Calculated properties

| formula | case | functional | remark | result |
|---|---|---|---|---|
| AlN(0001), with three F for every four top Al atoms | surface Al atom (bonded to 3 N and F; 1.8 Å below the adsorbate-free surface's top heavy atom) beside intact adsorbed H2O, coverage 1.00 per nm² | PBEsol ΔSCF on r²SCAN+rVV10 geometries | its lab check passed, but had no case like this; the slab has an unscreened polarization field; the slab's own field lowers the top's lines by roughly 0.55 eV against the substrate's; its calibration, in a metal, may not carry over; a bond of the surface opens | Al 2p3/2 binding energy (referenced to the vacuum level of the adsorbate-free surface, calibrated to one measured line) 80.83 eV |
| adsorbate-free Al (111) facet | surface Al atom (bonded to 6 Al, and to C of the adsorbate; 0.6 Å above the adsorbate-free surface's top heavy atom) beside the adsorbed product of the step AlMe2(OiPr) → AlMe(OiPr)* + Me*, adsorbed at an areal density of 0.91/nm² | r²SCAN ΔSCF on r²SCAN+rVV10 geometries | its lab check passed, but had no case like this; the product may have lower forms | Al 2p3/2 binding energy (referenced to the Fermi level, calibrated to one measured line) 72.55 eV; binding energy offset of the aluminum 2p3/2 photoemission peak from the substrate's own peak -0.10 eV; initial-state contribution to the Al 2p3/2 core-level shift relative to the substrate peak -0.20 eV; final-state contribution to the Al 2p3/2 core-level shift relative to the substrate peak 0.10 eV |
| clean α-Al₂O₃(0001) | surface Al atom (bonded to 3 O, and to Cl of the adsorbate; 0.3 Å above the adsorbate-free surface's top heavy atom) beside intact adsorbed SiH3Cl, adsorbed at an areal density of 0.73/nm² | HSE06 ΔSCF on r²SCAN+rVV10 geometries | its lab check passed, but had no case like this; partly dissociated, with a bond stretched by over 18%; its calibration, in a metal, may not carry over; at best metastable, as a reacted form is lower; a bond of the surface opens | Al 2p3/2 binding energy (referenced to the vacuum level of the adsorbate-free surface, calibrated to one measured line) 78.33 eV |